{"compound": "TiZn₁₂Si₅O₂₄", "space_group": "P1", "method": "r2SCANh", "net moment [μB per atom]": 0.0}
{"compound": "cubic CoO", "space_group": "Fm3̄m", "method": "r2SCAN meta-GGA", "net moment [μB per atom]": 0.0}
{"compound": "Hf5Sn2N3", "space_group": "R-3m", "method": "r2SCAN meta-GGA", "net moment [μB per atom]": 0.0}
{"compound": "intermetallic Sm₂Ir₂Cd", "space_group": "Immm", "method": "r2SCAN meta-GGA", "remark": "4f moments left out", "net moment [μB per atom]": 0.0}
{"compound": "lanthanum aluminum telluride La₂AlTe", "space_group": "Cmcm", "method": "r2SCAN meta-GGA", "remark": "the magnetic order is undecided", "net moment [μB per atom]": 0.1}
{"compound": "intermetallic HoNiHg", "space_group": "P6̄2m", "method": "r2SCAN meta-GGA", "remark": "4f moments left out", "net moment [μB per atom]": 0.0}
{"compound": "strontium palladium phosphide Sr₃Pd₂P₃", "space_group": "Cmcm", "method": "r2SCAN meta-GGA", "net moment [μB per atom]": 0.0}
{"compound": "LiBa2In3", "space_group": "Cm", "method": "r2SCAN+rVV10", "remark": "the magnetic order is undecided", "net moment [μB per atom]": 0.1}
{"compound": "intermetallic VCoSn₄", "space_group": "I422", "method": "r2SCAN meta-GGA", "net moment [μB per atom]": 0.0}
{"compound": "intermetallic TmMg₂Sn", "space_group": "P4/mmm", "method": "r2SCAN+rVV10", "remark": "4f moments left out", "net moment [μB per atom]": 0.0}
{"compound": "tungsten silicide W₂Si", "space_group": "Fddd", "method": "GGA-PBEsol", "net moment [μB per atom]": 0.0}
{"compound": "lithium iron gallium oxide Li₄Fe₃GaO₈", "space_group": "P4̄m2", "method": "r2SCAN+U+rVV10", "net moment [μB per atom]": 0.0}
{"compound": "Ga₈Ag₇KTe₈S₈", "space_group": "P1", "method": "HSEsol", "net moment [μB per atom]": 0.0}
{"compound": "intermetallic Mn₃FeAl₄", "space_group": "P4/mmm", "method": "r2SCAN meta-GGA", "net moment [μB per atom]": 0.1}
{"compound": "Ga2Se5", "space_group": "C2/m", "method": "HSE06+D3", "net moment [μB per atom]": 0.0}
{"compound": "intermetallic Ca₃PtSn₃", "space_group": "C2/m", "method": "r2SCAN+rVV10", "net moment [μB per atom]": 0.0}
{"compound": "Cu₃TeS₃Cl", "space_group": "R3m", "method": "r2SCAN meta-GGA", "net moment [μB per atom]": 0.0}
{"compound": "SnHgAg₂Se₂S₂", "space_group": "C2", "method": "HSE06+D3", "net moment [μB per atom]": 0.0}
{"compound": "LiLaC₂O₆", "space_group": "C2/c", "method": "r2SCAN+rVV10", "net moment [μB per atom]": 0.0}
{"compound": "YAuPb", "space_group": "F-43m", "method": "r2SCAN meta-GGA", "net moment [μB per atom]": 0.0}
{"compound": "hafnium niobium carbide HfNb₂C₃", "space_group": "P3̄m1", "method": "r2SCAN+rVV10", "net moment [μB per atom]": 0.0}
{"compound": "intermetallic Fe₇Co₂", "space_group": "P3̄m1", "method": "OFR2", "net moment [μB per atom]": 2.3}
{"compound": "potassium aluminum arsenide K₃Al₂As₃", "space_group": "P2₁/m", "method": "r2SCAN+rVV10", "net moment [μB per atom]": 0.0}
{"compound": "magnesium niobium boride MgNb₅B₂", "space_group": "I4/mcm", "method": "r2SCAN meta-GGA", "net moment [μB per atom]": 0.0}